First-principles data

SevenNet-0 (machine-learned potential) predicts that Hf4Mo3 (R-3m) has a lowest optical phonon frequency at Γ (imaginary shown as negative) of 52.36 cm⁻¹.
EAM (force field) gives FePd3 (I4/mmm) a lowest optical phonon frequency at Γ (imaginary shown as negative) of 137.5 cm⁻¹.
r2SCAN meta-GGA predicts that antiperovskite La3InN (Pm-3m) has a lowest optical phonon frequency at Γ (imaginary shown as negative) of 81.52 cm⁻¹.
DFT (PBEsol) gives ScHf2N3 (P-3m1) a lowest optical phonon frequency at Γ (imaginary shown as negative) of 109.7 cm⁻¹.
DFT (PBEsol) gives VNi4S4 (I-42m) a lowest optical phonon frequency at Γ (imaginary shown as negative) of 55.30 cm⁻¹.
r2SCAN meta-GGA gives barium calcium tungstate (Fm-3m) a lowest optical phonon frequency at Γ (imaginary shown as negative) of -81.83 cm⁻¹.
MACE-MPA-0 (machine-learned potential) predicts that SnGe2SiS8 (P-4) has a lowest optical phonon frequency at Γ (imaginary shown as negative) of 55.74 cm⁻¹.
PBEsol+D3(BJ) gives CsCl3 (R-3m) a lowest optical phonon frequency at Γ (imaginary shown as negative) of 37.14 cm⁻¹.
MACE-MPA-0 (machine-learned potential) predicts that FePt6Ag (P4/mmm) has a lowest optical phonon frequency at Γ (imaginary shown as negative) of 78.59 cm⁻¹.
DFT (PBEsol) predicts that CdZn5S5Se (P3m1) has a lowest optical phonon frequency at Γ (imaginary shown as negative) of 30.50 cm⁻¹.
PET-OMat-S (machine-learned potential) gives Sc3FeIn (Pm-3m) a lowest optical phonon frequency at Γ (imaginary shown as negative) of 56.78 cm⁻¹.
rev-vdW-DF2 gives Li2ZrBr6 (P-31m) a lowest optical phonon frequency at Γ (imaginary shown as negative) of 63.39 cm⁻¹.
SevenNet-0 (machine-learned potential) predicts that Ru2Co3Ni2 (R3m) (remark: not the ground state) has a lowest optical phonon frequency at Γ (imaginary shown as negative) of 39.80 cm⁻¹.
PET-OMAD-S (machine-learned potential) predicts that Mg3RuPd2Si3 (P-62m) has a lowest optical phonon frequency at Γ (imaginary shown as negative) of 103.5 cm⁻¹.
HSE06 hybrid DFT gives Sc3PbO (Pm-3m) a lowest optical phonon frequency at Γ (imaginary shown as negative) of 131.3 cm⁻¹.
SevenNet-l3i5 (machine-learned potential) gives Sn4P5 (C2/m) (remark: doubtful: it relaxed to a cell whose proportions differ from the given one's by over 8%) a lowest optical phonon frequency at Γ (imaginary shown as negative) of -82.63 cm⁻¹.
DFT (PBEsol) predicts that Nb2VW3 (P4/mmm) has a lowest optical phonon frequency at Γ (imaginary shown as negative) of 71.82 cm⁻¹.
PET-OMat-S (machine-learned potential) predicts that VZrCN (P4mm) has a lowest optical phonon frequency at Γ (imaginary shown as negative) of -37.13 cm⁻¹.
r2SCAN meta-GGA predicts that BaSi2 (P4332) (+1.5% biaxial strain in the (001) plane, other dimensions held) has a lowest optical phonon frequency at Γ (imaginary shown as negative) of 54.97 cm⁻¹.
MACE-MPA-0 (machine-learned potential) predicts that Ta4Fe2NiPdSn4 (I-4) has a lowest optical phonon frequency at Γ (imaginary shown as negative) of 83.21 cm⁻¹.
r2SCAN meta-GGA gives GaSeTe (P1) a lowest optical phonon frequency at Γ (imaginary shown as negative) of 48.87 cm⁻¹.
MACE-MPA-0 (machine-learned potential) predicts that Hf5Ga2Ge3 (R-3m) has a lowest optical phonon frequency at Γ (imaginary shown as negative) of 47.33 cm⁻¹.
DFT (PBEsol) predicts that Nb2TaAu2 (I4/mmm) has a lowest optical phonon frequency at Γ (imaginary shown as negative) of 99.01 cm⁻¹.
N12 gives Y3SiN (Pm-3m) a lowest optical phonon frequency at Γ (imaginary shown as negative) of 152.4 cm⁻¹.
SevenNet-l3i5+D3(BJ) (machine-learned potential) predicts that NaMgAsI6 (P312) has a lowest optical phonon frequency at Γ (imaginary shown as negative) of 27.25 cm⁻¹.
HSE06 hybrid DFT gives CuAl8 (I4/mmm) a lowest optical phonon frequency at Γ (imaginary shown as negative) of 80.45 cm⁻¹.
MACE-MPA-0 (machine-learned potential) predicts that Ca2TaSnO6 (R3) has a lowest optical phonon frequency at Γ (imaginary shown as negative) of 140.9 cm⁻¹.
DFT (PBEsol) predicts that Zr3Se (Cmcm) has a lowest optical phonon frequency at Γ (imaginary shown as negative) of 78.98 cm⁻¹.
DFT (PBEsol) predicts that Co2PtAl3 (P4/mmm) has a lowest optical phonon frequency at Γ (imaginary shown as negative) of 79.50 cm⁻¹.
r2SCAN meta-GGA gives Cd3Hg3S2Te4 (P3m1) a lowest optical phonon frequency at Γ (imaginary shown as negative) of 15.47 cm⁻¹.
PET-MAD-S 1.6 (machine-learned potential) gives Zr3Pd4P4 (I-42m) a lowest optical phonon frequency at Γ (imaginary shown as negative) of -64.80 cm⁻¹.
EAM (force field) predicts that MoWPt4 (C2/m) has a lowest optical phonon frequency at Γ (imaginary shown as negative) of 39.54 cm⁻¹.